Calculated properties

r2SCAN+rVV10 gives a B1-SrO/B1-BaO (111) superlattice (1/1 cation-plane stacking, zero stress, R-3m symmetry) (remark: not checked against measurements) an effective number of nearest neighbors around Ba of 6, a max. Ba displacement from ideal site of 0.00 angstrom and a max. O displacement from ideal site of 0.10 angstrom.
ωB97M(2)//PBE0-D3(BJ) predicts that the gas-phase reaction Al(nPr)3 → AlH(nPr)2 + propene (remark: not checked against measurements) has a heat of reaction at 298 K (ΔH, negative if exothermic) of 112.7 kJ mol⁻¹.
HSE06 on r2SCAN+rVV10 geometries predicts that the 180° domain wall on (10-10) in wurtzite Al0.741Ca0.130Si0.130N (the zigzag inversion boundary IDB*, one random arrangement of 216 sites) (remark: not checked against measurements) has a domain-wall energy of 154 mJ/m² and a mean domain-wall motion barrier (rigid planar wall, one step) of 598 mJ/m².
LAK ΔSCF on r2SCAN geometries predicts that an In atom (with a share of the trapped electrons; neighbours O at 2.08, 2.19, 2.20 and 2.34 Å; nearest metal In at 2.81 Å; 2.25 Å from the defect) at an O vacancy (charge 0; the missing O was bonded to 4 In; nearest metals In at 2.2 Å, In at 2.2 Å, In at 2.4 Å, In at 2.4 Å and In at 3.1 Å) in amorphous phase of In-Ga-Zn-O with 4:2:3 cation stoichiometry (remark: not checked against measurements; a learned potential made the glass) has a ΔBE(In 3d) relative to the In mean in the defect-free film of 0.06 eV.
HSE06 on r2SCAN geometries gives an O atom (bonded to 3 In; 1.81 Å from the defect) at interstitial H (charge -1; as a hydroxyl; nearest metals In at 2.6 Å, In at 2.7 Å, In at 3.0 Å, In at 3.2 Å and In at 3.2 Å) in amorphous In2O3 (remark: such values missed their lab check; a learned potential made the glass; it may ionize in a larger cell; metals trap two of the electrons, and in HSE06 such forms are almost never as stable as charge +1; includes a lasting rearrangement of the glass; the sign means little, as η is near 1) a NQCC C_Q for ¹⁷O of -2.68 MHz.
LC-ωPBE-D3(BJ)/SMD//B3LYP-D4 predicts that Ge–N bond scission by HCl(aq) in the Ge(OH)3-NH2 cluster model of an oxidized Ge nitride surface (3 additional explicit water molecules, 1 M preassociated etchant, associative pathway) (remark: this method missed its lab check; the change with temperature is unreliable) has a common logarithm of the transition-state theory (TST) rate per bond per second with 1 molar pre-associated etchant at 80 °C of 7.4.
a mean-field microkinetic model on r2SCAN+rVV10//rev-vdW-DF2 (worse than guessing on published processes) predicts that Ru growth on the Ru(10-15) surface by thermal ALD with Ru(EtCp)2 as precursor and O3 followed by H2 as co-reactants (doses: 10 Pa for 2 s then 100 Pa for 10 s then 100 Pa for 10 s, with 5 s purges) (remark: this model missed its lab check; every site acts as a step edge in the model; the precursor already loosens a ligand as it lands; the model has no sink for the precursor's carbon, so any that stays limits growth) has an ALD window lower temperature limit, 50–400 °C scan of 200 °C.
a collision-limit estimate on ωB97M-V//PBE0-D3(BJ) gives the gas-phase reaction GeCl2(OH)2 → GeCl(OH)2 + Cl (remark: not checked against measurements) an upper-bound log10 k(p→∞) at 200 °C, with k in s⁻¹ of -25.7, an upper-bound log10 k(p→∞) at 300 °C, with k in s⁻¹ of -18.2 and an upper-bound log10 k(p→∞) at 400 °C, with k in s⁻¹ of -13.0.
rev-vdW-DF2//PBE0-D3(BJ) predicts that the gas-phase reaction CH3CH2CH2N(CH3)CH3 → HN(CH3)2 + CH3CHCH2 (remark: the same calculation in ωB97M-V missed its lab check on main-group barriers) has an activation enthalpy at 298 K (one step) of 257.6 kJ mol⁻¹.
harmonic transition-state theory on RPBE//rev-vdW-DF2 gives the surface reaction Mo(OH)Cl4_ads → MoOCl4_ads + H_ads on tetragonal MoSi2(110) terminated by both Mo and Si atoms a log10 kf(200 °C) in s⁻¹ of 0.1, a log10 kf(300 °C) in s⁻¹ of 2.3, a log10 kf(400 °C) in s⁻¹ of 3.9 and a log10(k_rev/s⁻¹) at 300 °C, per site at unit coverages of 1.7.
transition-state theory on CCSD(T)//PBE0-D3(BJ) gives the gas-phase reaction SeH(NEt2) → Se + HNEt2 (remark: not checked against measurements; the products need a change of spin) a log10 of the first-order rate coefficient at the high-pressure limit, in s⁻¹, at 200 °C of -1.6, a log10 of the first-order rate coefficient at the high-pressure limit, in s⁻¹, at 300 °C of 1.1 and a log10 of the first-order rate coefficient at the high-pressure limit, in s⁻¹, at 400 °C of 2.9.
HSE06 on r2SCAN geometries predicts that an O atom (neighbours In at 2.04 Å (which has 5 O), In at 2.10 Å (5 O), In at 2.15 Å (6 O); 3.01 Å from the defect) at an O vacancy holding one H (charge 0; as H on metal; the missing O was bonded to 1 In and 2 Zn; nearest metals Zn at 1.3 Å, Zn at 2.1 Å, In at 2.1 Å, Ga at 3.1 Å and Zn at 3.7 Å) in amorphous InGaZnO4 of low density (5.53 g/cm³) (remark: not checked against measurements; a learned potential made the glass; it may ionize in a larger cell; this form is never the stable one in HSE06) has an isotropic ¹⁷O hyperfine constant a_iso of -55.1 MHz, a ¹⁷O hyperfine principal value (smallest in magnitude) of -40.4 MHz, a principal ¹⁷O hyperfine coupling constant of intermediate magnitude of -40.9 MHz and a ¹⁷O hyperfine tensor eigenvalue of greatest magnitude of -83.9 MHz.
DFT-PBEsol gives non-crystalline Ru80Si20 (melt-and-quench method) (remark: a learned potential made the glass) a shortest Si–Si distance of 2.48 angstrom, a shortest Si–Ru distance of 2.25 angstrom and a shortest Ru–Ru distance of 2.33 angstrom.
HSE06 + one-dimensional multiphonon theory predicts that the point defect C_{i} in AlN (total magnetization (μB): 2 for q = 0, 1 for q = -1, metastable minimum for q = 0) (remark: the spin is unsure; depends on where the coupling is taken; such values missed their lab check badly, and real capture can be far faster) has a σn (direct multiphonon, 300 K, q = 0) of 1.2e-17 cm², a σn (direct multiphonon, 150 K, q = 0) of 9.2e-18 cm², a σn (direct multiphonon, 450 K, q = 0) of 1.8e-17 cm², a direct multiphonon rate coefficient for electron capture at T = 300 K into the defect with initial charge q = 0 of 2.5e-10 cm³/s and an Eσ for electron capture near 300 K, initial charge state q = 0 of 0.02 eV.
hybrid DFT (HSE06) gives a Si dangling bond (backed by two Ge and one O) with added Cl near the interface of HfO2/SiO2 on Si0.75Ge0.25(001) strained to Si (Si0.75Ge0.25 side of interface 4, the lower (001) face of Si0.75Ge0.25 against SiO2, 0.4 Å in) (remark: one site in one model) a total spin magnetic moment (q = 0) of 0.00 μB, a shortest bond distance from the Cl atom, to a neighbouring Si, charge state 0 of 2.058 angstrom and a Q(Cl) from IAO analysis, charge state 0 of -0.28 e.
transition-state theory on r2SCAN+rVV10 (no better than guessing on published processes) predicts that the initial uptake of bis(ethylcyclopentadienyl)ruthenium after the inhibitor aniline (100 Pa; a full layer wherever it stays) on bare Ru(0001) versus β-Si3N4(0001) with 6.0 OH and 6.0 NH per nm² (precursor at 10 Pa) (remark: this method missed its lab check on sticking probabilities; first steps on ideal surfaces, not a film's selectivity; the slab has a lower form; this approach missed its lab check on selectivity; uptake on Ru(0001) may be too high) has a log10 of the uptake rate on Ru(0001) over that on hydroxylated Si3N4 at 150 °C of 23.1, a log10 of the uptake rate on Ru(0001) over that on hydroxylated Si3N4 at 250 °C of 18.5 and a log10 of the uptake rate on Ru(0001) over that on hydroxylated Si3N4 at 350 °C of 15.3.